Computed values

compound & symmetry & method & reflectivity for light of wavelength 450 nm [%] & reflectivity for light of wavelength 550 nm [%] & reflectivity for light of wavelength 633 nm [%] & reflectivity for light of wavelength 650 nm [%] \\
\hline
Zr$_{6}$CO & R32 & r2SCAN & 48 & 51 & 53 & 53 \\
Zr5Sn3Se & P63/mcm & r2SCAN & 45 & 44 & 50 & 50 \\
PdCu2Zn3 & P4/mmm & r2SCAN & 53 & 75 & 86 & 87 \\
Al$_{2}$AuPd & P4/mmm & r2SCAN & 63 & 62 & 61 & 61 \\